First-principles data

Calculations on an ordered monolayer of the carboxylic acid C7H5F9O2 (R-COOH → RCOO* + ½ H2, R = 1H,1H,2H,2H-perfluorohexyl) on bare Ni(111) substrate (2.75 molecules per nm², 1 per cell) with rev-vdW-DF2 (remark: this kind of calculation missed its lab check; such changes were mostly too negative) yield a work function shift relative to the uncoated surface of -0.51 eV.

Calculations on an ordered monolayer of the silanetriol C8H20O3Si (O-H* + R-Si(OH)3 → O-Si(OH)2R* + H2O, R = octyl) on hydroxylated monoclinic ZrO2(-111) with 4.5 bridging OH per nm² (2.25 molecules per nm², 1 per cell) with BEEF-vdW on rev-vdW-DF2 geometries (remark: this kind of calculation missed its lab check; such changes were mostly too negative; the silanes aren't cross-linked; protons moved, so the layer isn't quite the equation's product; includes a rearrangement of the surface) yield a work function change upon coating (vacuum level shift, no band bending) of -0.58 eV.

With BEEF-vdW on rev-vdW-DF2 geometries, we obtain for an ordered monolayer of the alcohol C4H10O (R-OH → RO* + H*, R = butyl, H* on a surface anion) on clean α-Al2O3(1-102) surface (2.74 molecules per nm², 2 per cell) (remark: this kind of calculation missed its lab check; such changes were mostly too negative; protons moved, so the layer isn't quite the equation's product) a work function change upon coating (vacuum level shift, no band bending) of -1.26 eV.

Calculations on an ordered monolayer of the alcohol C8H18O (R-OH → RO* + ½ H2, R = octyl) on bare Cu(100) substrate (4.51 molecules per nm², 2 per cell) with r²SCAN+rVV10 on rev-vdW-DF2 geometries (remark: this kind of calculation missed its lab check; such changes were mostly too negative) yield a work function shift relative to the uncoated surface of -1.54 eV.

Calculations on an ordered monolayer of the thiol C6HF5S (R-SH → RS* + H*, R = pentafluorophenyl, H* on a surface anion) on bare wurtzite ZnO(10-10) (2.98 molecules per nm², 1 per cell) with optB88-vdW on rev-vdW-DF2 geometries (remark: this kind of calculation missed its lab check; such changes were mostly too negative) yield a work function change upon coating (vacuum level shift, no band bending) of 0.28 eV.

Calculations on an ordered monolayer of the thiol C6H6S (R-SH → RS* + H*, R = phenyl, H* on a surface anion) on clean RuO2(110) surface (5.1 molecules per nm², 2 per cell) with BEEF-vdW on rev-vdW-DF2 geometries (remark: this kind of calculation missed its lab check; r2SCAN+rVV10's magnetism here may be an artefact; such changes were mostly too negative; without spin, though the layer may be magnetic) yield a work function shift relative to the uncoated surface of -2.00 eV.

Calculations on an ordered monolayer of the phosphonic acid C12H24F3O3P (R-PO(OH)2 → RPO3H* + H*, R = 12,12,12-trifluorododecyl, H* on a surface anion) on bare TiO2(110) in the rutile structure (3.49 molecules per nm², 2 per cell) with BEEF-vdW on rev-vdW-DF2 geometries (remark: this kind of calculation missed its lab check; sensitive to the slab's thickness; such changes were mostly too negative; protons moved, so the layer isn't quite the equation's product) yield a work function change upon coating (vacuum level shift, no band bending) of -0.46 eV.

Calculations on an ordered monolayer of the aminosilane C14H16F17NSi (O-H* + R-SiMe2(NMe2) → O-SiMe2R* + HNMe2, R = 1H,1H,2H,2H-perfluorodecyl) on hydroxylated rutile SnO2(110), with 4.7 terminal OH and 4.7 bridging OH per nm² (3.11 molecules per nm², 2 per cell) with BEEF-vdW on rev-vdW-DF2 geometries (remark: this kind of calculation missed its lab check; sensitive to the slab's thickness; such changes were mostly too negative) yield a work function change upon coating (vacuum level shift, no band bending) of 0.94 eV.

Calculations on an ordered monolayer of the amine C12H27N (R-NH2 → RNH2*, R = dodecyl) on bare Pd(111) (5.09 molecules per nm², 1 per cell) with optB88-vdW on rev-vdW-DF2 geometries (remark: this kind of calculation missed its lab check; r2SCAN+rVV10's magnetism here may be an artefact; such changes were mostly too negative; noisy by about 0.05 eV) yield a work function shift relative to the uncoated surface of -3.24 eV.

With BEEF-vdW on rev-vdW-DF2 geometries, we obtain for an ordered monolayer of the phosphonic acid C8H19O3P (R-PO(OH)2 → RPO3H* + ½ H2, R = octyl) on bare Nb(110) substrate (5.21 molecules per nm², 2 per cell) (remark: this kind of calculation missed its lab check; such changes were mostly too negative) a work function shift relative to the uncoated surface of -2.41 eV.

With rev-vdW-DF2, we obtain for an ordered monolayer of the amine C10H6F17N (R-NH2 → RNH2*, R = 1H,1H,2H,2H-perfluorodecyl) on bare Ru(0001) substrate (2.65 molecules per nm², 1 per cell) (remark: this kind of calculation missed its lab check; such changes were mostly too negative) a work function shift relative to the uncoated surface of -1.29 eV.

Calculations on an ordered monolayer of the carboxylic acid C19H38O2 (R-COOH → RCOO* + ½ H2, R = octadecyl) on bare NiAl(110) (4.33 molecules per nm², 1 per cell) with BEEF-vdW on rev-vdW-DF2 geometries (remark: this kind of calculation missed its lab check; such changes were mostly too negative) yield a work function shift relative to the uncoated surface of -1.71 eV.

With r²SCAN+rVV10 on rev-vdW-DF2 geometries, we obtain for an ordered monolayer of the phosphonic acid C18H39O3P (R-PO(OH)2 → RPO3H* + ½ H2, R = octadecyl) on bare ZrN(100) (3.18 molecules per nm², 1 per cell) (remark: this kind of calculation missed its lab check; such changes were mostly too negative) a work function shift relative to the uncoated surface of 0.27 eV.

With r²SCAN+rVV10 on rev-vdW-DF2 geometries, we obtain for an ordered monolayer of the silanetriol C8H20O3Si (O-H* + R-Si(OH)3 → O-Si(OH)2R* + H2O, R = octyl) on Si(111), with one OH on each top Si atom (3.91 molecules per nm², 2 per cell) (remark: this kind of calculation missed its lab check; such changes were mostly too negative; the silanes aren't cross-linked) a work function change upon coating (vacuum level shift, no band bending) of 0.61 eV.

With BEEF-vdW on rev-vdW-DF2 geometries, we obtain for an ordered monolayer of the amine C12H27N (R-NH2 → RNH2*, R = dodecyl) on bare hexagonal La2O3(0001) (4.99 molecules per nm², 2 per cell) (remark: this kind of calculation missed its lab check; such changes were mostly too negative) a work function change upon coating (vacuum level shift, no band bending) of -1.41 eV.

With BEEF-vdW on rev-vdW-DF2 geometries, we obtain for an ordered monolayer of the phosphonic acid C6H6F9O3P (R-PO(OH)2 → RPO3H* + H*, R = 1H,1H,2H,2H-perfluorohexyl, H* on a surface anion) on clean AlN(10-10) surface (2.16 molecules per nm², 1 per cell) (remark: this kind of calculation missed its lab check; such changes were mostly too negative; protons moved, so the layer isn't quite the equation's product) a work function change upon coating (vacuum level shift, no band bending) of 1.41 eV.